{"compound": "amorphous In-Ga-Zn-O (In:Ga:Zn = 5:1:3)", "system": "O atom (bonded to 3 In and 1 Zn; 2.40 Å from the defect) at interstitial H (charge -1; as H on metal; nearest metals In at 1.8 Å, In at 2.0 Å, Zn at 2.5 Å, Zn at 2.7 Å and In at 2.9 Å)", "method": "r²SCAN", "remark": "such values missed their lab check; a learned potential made the glass; usually not the lowest form at this charge", "quadrupole coupling C_Q of ¹⁷O [MHz]": -2.69, "field-gradient asymmetry η": 0.64}
{"compound": "α-quartz GeO2", "space_group": "P3121", "system": "Hf on Ge's site next to P on Ge's site, charge +1, C1 symmetry", "method": "PBEsol at r2SCAN's lattice", "mean distance from P to 4 O neighbours (for the defect's P) [Å]": 1.549}
{"compound": "Mn_3 on TiN(111):O, with O in all sites of the next N layer", "system": "best structure from the search, no reaction with the substrate", "method": "r2SCAN+rVV10", "remark": "this method missed its lab check; an idealized termination", "binding energy per atom against isolated adatoms (positive if bound) [eV]": 0.00, "energy to detach one atom as an isolated adatom [eV]": 0.11, "binding energy per atom against free atoms (positive if bound) [eV]": 2.72}
{"compound": "SiH2Cl2(ad) → SiH2Cl(ad) + Cl(ad) on Ni-terminated δ-Ni2Si(100) (axis lengths b < a < c) with Ni precoverage 22.9 nm⁻²", "system": "lateral cell area: 1.05 nm²", "method": "optB88-vdW//rev-vdW-DF2", "remark": "the same calculation in rev-vdW-DF2 missed its lab check on clean surfaces' barriers; the path may rise further; only an estimate, as no saddle converged; further bonds break past the saddle", "reverse activation barrier from the separately adsorbed products [eV]": 2.05, "energy of the transition state relative to the gas-phase reactant [eV]": -0.97}
{"compound": "yttrium-doped Hf0.25Zr0.75O2 in the polar Pca2_1 phase, Y on 6.25% of cation sites with compensating V_O on 1.56% of O sites", "system": "0 GPa, Zr23Hf7Y2O63 quasirandom supercell, single configuration", "method": "PBEsol", "remark": "not checked against measurements", "Hill bulk modulus [GPa]": 205, "Hill shear modulus [GPa]": 97}
{"compound": "Ti(NMe2)4 adsorbed on a free monolayer of WS2", "system": "coverage 0.72 per nm², intact", "method": "RPBE-D3//r2SCAN+rVV10", "remark": "not checked against measurements", "adsorption energy (negative if bound) [eV]": -0.80}
{"compound": "single-layer SnS2 stacked on polar single-layer In2Te3 with the α-In2Se3 structure", "system": "2×2/√3×√3 stacking, 30° rotation, mismatch taken up by the polar layer, its dipole and fourfold-coordinated side facing SnS2", "method": "rev-vdW-DF2 with spin-orbit coupling", "remark": "not checked against measurements; rough, as the gap is nearly or fully closed", "valence band maximum relative to the vacuum above (at 0.27 of the way from Γ to K in the supercell's folded zone) [eV]": -5.421, "share of the valence band maximum on layer 1 from the bottom [%]": 100, "share of the valence band maximum on layer 2 from the bottom [%]": 0.00, "conduction band minimum relative to the vacuum above (at Γ in the supercell's folded zone) [eV]": -5.480, "share of the conduction band minimum on layer 1 from the bottom [%]": 3, "share of the conduction band minimum on layer 2 from the bottom [%]": 97}
{"compound": "aqueous cleavage of the Sn-O bond of Sn(CH3)(OH)2-OSn(OH)2CH3 (a cluster model of a tin-oxo resist) by acetic acid", "system": "microsolvated by 3 extra waters, 1 mol/L etchant, metal binds the entering ligand first", "method": "ωB97M-V/SMD//B3LYP-D4", "remark": "this method missed its lab check; rough, as its top isn't a saddle; the metal has fewer neighbors than in many solids, so may react far more easily than its film; the metal may hold too few waters; ωB97M-V's barriers on metals are below measured ones; forms with a further bridge, which can be much lower, were left out", "gas-phase electronic part of the Gibbs energy barrier at 25 °C [kJ/mol]": 11.4, "continuum solvation part of the Gibbs energy barrier at 25 °C [kJ/mol]": 24.6, "zero-point part of the Gibbs energy barrier at 25 °C [kJ/mol]": -0.7, "thermal enthalpy part of the Gibbs energy barrier at 25 °C [kJ/mol]": 0.4, "entropic (-TΔS) part of the Gibbs energy barrier at 25 °C [kJ/mol]": -1.7}
{"compound": "amorphous Ru72Al18C10 (a-Ru72Al18C10)", "system": "structure obtained by quenching the liquid", "method": "PBEsol", "remark": "some light atoms bonded to each other; a learned potential made the glass", "density of states at the Fermi level [states/(eV atom)]": 0.85}
{"compound": "zirconium trialuminide", "space_group": "No. 139", "system": "free-standing (101) nanofilm (thickness 0.44 nm), D023, 9 atomic planes, Al on top and bottom, termination cut 0.49 Å over the next Al layer", "method": "PBEsol + non-self-consistent spin-orbit coupling on rescaled r2SCAN geometries", "remark": "the relaxation wasn't fully converged; functionals differ widely on its moments", "density of states at the Fermi level [states/(eV atom)]": 1.06}
{"compound": "intermediate local minimum on the PES of the gas-phase insertion RuCl2(CO)3 + SiF2 → Ru(SiClF2)Cl(CO)3", "system": "on the singlet surface, new bonds made with the old ones still present", "method": "PW6B95-D3(BJ)//ωB97X-D3(BJ)", "remark": "not checked against measurements", "enthalpy at 298 K relative to the separated reactants [kJ/mol]": -222.4}
{"compound": "excess Co atom dissolved in P-doped SiO2 glass with P:Si of 1:8", "system": "charge state +3, EF at midgap, averaged over the lowest-energy site of each cell", "method": "DD-PBE0 on r2SCAN geometries", "remark": "not checked against measurements; the glass is a bond-switching model; charge or spin leaves the guest in some cells; an electronic state is unsure", "solution energy (against a free Co atom) [eV]": 2.02}
{"compound": "Sb at the Mo/β-Si3N4 coincidence phase boundary, (110) plane of Mo against (0001) plane of β-Si3N4", "system": "area per solute 1.05 nm², supercell with 15:2 surface cells, rotation angle 19.5°, in-plane strains in Si3N4 of 3.6% and 1.5%", "method": "r²SCAN", "remark": "not checked against measurements; an idealized interface, with no sites tried inside the Si3N4; the fracture surfaces are metastable", "free-surface segregation energy from a substitutional site in bulk Mo (negative if bound) (solute on the Mo fracture surface) [eV]": -2.84}
{"compound": "amorphous In-Ga-Zn-O (In:Ga:Zn = 1:3:6)", "system": "In atom (neighbours O at 2.06, 2.11, 2.16, 2.17 and 2.33 Å; nearest metal Ga at 3.11 Å; 4.69 Å from the defect) at an O vacancy holding one H (charge 0; as H on metal; the missing O was bonded to 2 Ga and 2 Zn; nearest metals Zn at 2.0 Å, Zn at 2.1 Å, Ga at 2.1 Å, Ga at 2.3 Å and Zn at 3.1 Å)", "method": "HSE06 on r2SCAN geometries", "remark": "a learned potential made the glass; this form is never the stable one in HSE06", "net s spin on the atom (in its PAW sphere) [electrons]": 0.004, "net p spin on the atom (in its PAW sphere) [electrons]": 0.003, "net d spin on the atom (in its PAW sphere) [electrons]": 0.001}
{"compound": "perovskite SrTiO3 with 4 Sr replaced by Ca and 4 Ti by Zr in a supercell of 8 formula units", "system": "SG P1, 1 SQS cell, unstressed", "method": "HSE06 on r2SCAN+rVV10 geometries", "remark": "not checked against measurements", "theoretical band gap [eV]": 4.33}
{"compound": "palladium monosilicide", "space_group": "No. 62", "system": "cleavage along the (001) plane, isostructural with MnP, with b the shortest axis and c the longest", "method": "r²SCAN", "remark": "this method missed its lab check; leaves out plastic flow and lattice trapping", "Griffith mode-I fracture toughness (lowest over the crack front's directions) [MPa m^0.5]": 0.69, "Griffith mode-I fracture toughness (highest over the crack front's directions) [MPa m^0.5]": 0.79}
{"compound": "wurtzite gallium nitride", "system": "Ru_Ga defect, charge +2, spin 1/2, about Cs symmetry, nucleus: N with 1 Ru at 1.88 Å and 3 Ga at 2.02 to 2.07 Å, 1.88 Å from the atom with the most spin", "method": "r2SCAN on HSE06 geometries", "quadrupole coupling eQVzz/h of ¹⁴N [MHz]": 1.22, "net spin on the atom (in its Voronoi cell) [electrons]": 0.064}
{"compound": "polar orthorhombic (Pca21) Hf0.5Zr0.5O2 with Er on 6.25% of the cation sites and compensating vacancies on 1.56% of the O sites", "system": "(111) film at +2% biaxial strain, one quasi-random Hf15Zr15Er2O63 cell, uniform polarization reversal through the tetragonal structure", "method": "PBEsol", "remark": "not checked against measurements", "switching barrier [meV per formula unit]": 30.7, "energy of the reversed state relative to the start, with the dopants left in place [meV per formula unit]": 8.7, "spontaneous polarization (half the charge switched along c) [μC/cm²]": 44.2}
{"compound": "4H-silicon carbide", "system": "Sc_Si-C_i associate, 4H stacking, defect charge +1, Si site with 4×C at 1.88 to 1.89 Å plus C site with 4×Si at 1.89 Å", "method": "r²SCAN", "remark": "such values missed their lab check; the frozen core may make Si's shifts 10 to 20% too large", "initial-state Si 2p binding-energy shift from the perfect crystal (one atom 2.8 Å from the defect's centre) [eV]": 0.68, "initial-state Si 2p binding-energy shift from the perfect crystal (one atom 2.9 Å from the defect's centre) [eV]": 0.15, "initial-state Si 2p binding-energy shift from the perfect crystal (mean over 2 atoms 3.1 Å from the defect's centre) [eV]": 0.79, "initial-state Si 2p binding-energy shift from the perfect crystal (mean over 2 atoms 3.5 Å from the defect's centre) [eV]": 0.30, "initial-state Si 2p binding-energy shift from the perfect crystal (one atom 3.7 Å from the defect's centre) [eV]": 0.35, "initial-state Si 2p binding-energy shift from the perfect crystal (one atom 4.6 Å from the defect's centre) [eV]": 0.64}
{"compound": "reaction Si2H6* → 2 SiH3* on Ni/Si-terminated NiSi(111) precovered with 1.9 Me-amd per nm²", "system": "1.54 nm² cell, Me-amd: N,N'-dimethylacetamidinate", "method": "harmonic transition-state theory on RPBE//rev-vdW-DF2", "remark": "an adsorbed state may be short-lived; the search may have missed a lower arrangement of the layer; the barrier may be far too high, as the top wasn't joined to the reactant; getting through the layer probably has a higher barrier; no saddle, as the path falls straight to the products; the reactant is unbound in this method, so this means little", "log10 of the forward rate constant in s⁻¹ (200 °C)": 8.3, "log10 of the forward rate constant in s⁻¹ (300 °C)": 8.6, "log10 of the forward rate constant in s⁻¹ (400 °C)": 8.8}
{"compound": "Langmuir–Hinshelwood step Ir(CH2CHCH2)3* + O* → Ir(CH2CHCH2)2(CH2CCH2)* + OH* on the (111) surface of Ir precovered with 5.0 O per nm²", "system": "lateral cell area: 1.61 nm²", "method": "harmonic transition-state theory on RPBE//rev-vdW-DF2", "remark": "may be too fast, as any rise to the separated fragments isn't counted", "log10 of the forward rate constant in s⁻¹ (200 °C, per site at unit coverages)": 2.2, "log10 of the forward rate constant in s⁻¹ (300 °C, per site at unit coverages)": 4.1, "log10 of the forward rate constant in s⁻¹ (400 °C, per site at unit coverages)": 5.5}
{"compound": "clean InAs(110)", "system": "surface In atom (bonded to 3 As, and to C of the adsorbate; 0.1 Å below the adsorbate-free surface's top heavy atom) beside the adsorbed product of the step InMe3 → InMe2* + Me*, surface concentration Γ = 0.64 nm⁻²", "method": "r2SCAN on r2SCAN+rVV10 geometries", "remark": "the product may have lower forms", "Bader charge of In (ground state) [e]": 0.93, "Bader charge of In (with the core hole, counting its charge) [e]": 1.06}
{"compound": "the reaction CH2C(O)O* → CHC(O)O* + H* on Rh(100)", "method": "r2SCAN+rVV10//rev-vdW-DF2", "remark": "the same calculation in rev-vdW-DF2 missed its lab check", "activation barrier from the adsorbed reactant [eV]": 0.85}
{"compound": "quartz (silica)", "space_group": "No. 154", "system": "P_Si-H_i associate, net magnetization 0 μB (q = 0), 1 μB (q = -1)", "method": "DD-r2SCAN", "remark": "one charge is never the lowest (negative U); from an extrapolated curve; such values missed their lab check", "relaxation energy (charge -1, from the geometry of charge 0) [eV]": 4.17}